Calculated properties

Crystal	Space group	System	Theory	Remark	Result
ordered Sc<sub>0.5</sub>In<sub>0.25</sub>Al<sub>0.25</sub>N	Pmm2	point defect C<sub>N</sub> (site 1 of 8), with 6.25% carbon	SCAN	doubtful: the moment doesn't fit the electron count, so bands are partly filled on this k-mesh	net μ<sub>spin</sub> per cell 0.890 μ_B; largest single-site spin moment (m<sub>max</sub>) 0.256 μ_B
Co<sub>3</sub>PdN	Pm-3m	neutral point defect Co<sub>Pd</sub>, 35 atoms per supercell	HSE06	doubtful: the cells may be in different spin or electronic states, so their differences needn't come from the stated change	net μ<sub>spin</sub> per cell 42.89 μ_B; largest single-site spin moment (m<sub>max</sub>) 2.099 μ_B
monoclinic Sr<sub>2</sub>SiO<sub>4</sub>	-	point defect Re<sub>Sr</sub> (17-fold site), 1 out of 16	PBEsol	-	net μ<sub>spin</sub> per cell 3 μ_B
Li<sub>2</sub>VF<sub>6</sub>	P4<sub>2</sub>/mnm	neutral point defect Va<sub>Li</sub>, 36 atoms per supercell	N12-SX	-	net μ<sub>spin</sub> per cell 3 μ_B; largest single-site spin moment (m<sub>max</sub>) 0.929 μ_B